First-principles data

Formula; System; Theory; Remark; Result
Si(001)-(2×1) with all other surface sites capped by H; "reaction C2H4(g) → C2H4* (addition to dangling bonds; one C atom bonds to each site) at the two atoms of one dimer (bare Si and bare Si), 2.36 nm² cell"; rev-vdW-DF2//r²SCAN+rVV10; not checked against measurements; "adsorption energy before reaction (negative if bound) -0.61 eV; reaction energy ΔE, separated reactants → product -2.17 eV"
alpha-cristobalite SiO2 (101) surface, single silanol coverage 4.9 /nm²; "reaction Hf-O-H* + ZnEt2 → Hf-O-ZnEt* + C2H6 (next cycle's ligand exchange; following O-H* + HfCl4 → O-HfCl3* + HCl and then O-HfCl3* + H2O → O-HfCl2(OH)* + HCl and then O-HfCl2(OH)* + H2O → O-HfCl(OH)2* + HCl and then O-HfCl(OH)2* + H2O → O-Hf(OH)3* + HCl; the grafted Hf is bonded to one O and one OH of the surface), 1.63 nm² cell"; rev-vdW-DF2//r²SCAN+rVV10; not checked against measurements; "adsorption energy before reaction (negative if bound) -0.56 eV; E(separated products) − E(separated reactants) -1.19 eV; energy of reaction from isolated reactants to isolated products, at the best site identified -1.26 eV; energy of reaction from isolated reactants to adsorbed products, before any product desorbs -1.41 eV; desorption energy of the gas-phase product 0.22 eV"